Simulation summary

According to r²SCAN, orthorhombic Li2 Nb1 O6 Ta1 (Amm2, orthorhombic) (under biaxial strain of +1% in the (001) plane, other dimensions fixed) has an E_strain of 1.837 meV atom⁻¹ and a mean in-plane normal stress in the tension-positive convention of 2.059 GPa.
According to MS-B86bl, tetragonal Al2 Ga1 P3 (I-4m2, tetragonal) (biaxial ε∥ = -1%, (001) plane) has an E_strain of 1.703 meV atom⁻¹ and a mean in-plane normal stress in the tension-positive convention of -1.286 GPa.
At the PET-OMAD-S (machine-learned potential) level, 15R-zinc(II) sulfide (R3m, rhombohedral) (biaxial ε∥ = +0.8%, (0001) plane) shows an E_strain of 1.161 meV atom⁻¹ and a mean in-plane normal stress in the tension-positive convention of 1.188 GPa.
At the PET-OMAD-S+D3(BJ) (machine-learned potential) level, monoclinic Bi1 Sb1 Se1 Te2 (P2/m, monoclinic) (-0.75% uniaxial strain parallel to [010]) shows an E_strain of 0.210 meV atom⁻¹ and a longitudinal stress in uniaxial tension (+) or compression (−) of -0.317 GPa.
According to r²SCAN, In2Al4P3Sb3 (P3m1) (-3% biaxial strain in the (11-20) plane, other dimensions held) has an E_strain of 23.69 meV atom⁻¹ and a mean in-plane normal stress in the tension-positive convention of -5.011 GPa.
At the PET-OMAD-S (machine-learned potential) level, cubic magnesium orthogermanate (Mg2GeO4) (Fd-3m, cubic) (+1.2% uniaxial strain parallel to [001]) shows an E_strain of 0.962 meV atom⁻¹ and a longitudinal stress in uniaxial tension (+) or compression (−) of 2.573 GPa.
According to PBEsol, Pb2Ge2STe3 (R3m) (+1.2% biaxial strain in the (0001) plane) has an E_strain of 1.962 meV atom⁻¹ and a mean in-plane normal stress in the tension-positive convention of 0.922 GPa.
According to PBEsol, CdAlSbSe (R3m) (-3.6% biaxial strain in the (0001) plane) has an E_strain of 25.04 meV atom⁻¹ and a mean in-plane normal stress in the tension-positive convention of -3.946 GPa.
At the GFN1-xTB (tight binding) level, monoclinic zirconium trisulphide (ZrS3) (P21/m, monoclinic) (+2% uniaxial strain parallel to [100]) (remark: doubtful: it relaxed to a cell whose proportions differ from the given one's by over 8%) shows an E_strain of 2.071 meV atom⁻¹ and a longitudinal stress in uniaxial tension (+) or compression (−) of 1.651 GPa.
According to r²SCAN, tetragonal cadmium thioindate (CdIn2S4) (I-42m, tetragonal) (shear strain of +4.5% between the [001] and [100] directions) has an E_strain of 3.490 meV atom⁻¹ and a shear component of the stress tensor of 0.961 GPa.
At the LDA level, rhombohedral gallium monosulfide (GaS) (R-3m, rhombohedral) (shear strain of +1.12% between the [1-100] and [0001] directions) shows an E_strain of 0.092 meV atom⁻¹ and a shear component of the stress tensor of 0.131 GPa.
According to PET-OMAD-S (machine-learned potential), trigonal Al2 P1 Sb1 (P3m1, trigonal) (biaxial ε∥ = +3%, (0001) plane) has an E_strain of 16.64 meV atom⁻¹ and a mean in-plane normal stress in the tension-positive convention of 3.566 GPa.
According to PET-MAD-S 1.6 (machine-learned potential), monoclinic tungsten diphosphide (-3% uniaxial strain parallel to [100]) has an E_strain of 12.43 meV atom⁻¹ and a longitudinal stress in uniaxial tension (+) or compression (−) of -9.279 GPa.
At the PET-MAD-S 1.6+D3(BJ) (machine-learned potential) level, Mg2PbSiSb4 (I-4) (-0.8% biaxial strain in the (001) plane) shows an E_strain of 0.645 meV atom⁻¹ and a mean in-plane normal stress in the tension-positive convention of -0.401 GPa.
At the r²SCAN level, tetragonal K2 Li2 Se1 Te1 (P4mm, tetragonal) (+1.2% uniaxial strain parallel to [110]) shows an E_strain of 0.504 meV atom⁻¹ and a longitudinal stress in uniaxial tension (+) or compression (−) of 0.487 GPa.
According to PBEsol, rhombohedral Mg3 Se2 Te3 Zn2 (R3m, rhombohedral) (biaxial ε∥ = +2%, (10-10) plane) has an E_strain of 5.122 meV atom⁻¹ and a mean in-plane normal stress in the tension-positive convention of 1.428 GPa.